Computed values

crystal & space group & functional & remark & volume [Å³/atom] \\
\hline
orthorhombic LaYAg2 & Amm2 & GAM & doubtful: it relaxed to a cell whose proportions differ from the given one's by over 8% & 28 \\